DFT results

DFT-PBEsol run on Ti₃CO₈ [P1, #1] finished: calculated minimum direct band gap = 3.416 eV
DFT (LDA) run on Pb5CdS5Se [P3m1] finished: calculated minimum direct band gap = 0.397 eV